According to RPBE on rescaled r²SCAN geometries, C bound to a monovacancy in Ru [P6_3/mmc] (remark: not checked against measurements) has a log10 of the vacancy concentration per host atom required to trap 50% of the C at 100 °C of -12.3, a log10 of the vacancy concentration per host atom required to trap 50% of the C at 400 °C of -7.3 and a log10 of the vacancy concentration per host atom required to trap 50% of the C at 800 °C of -4.9.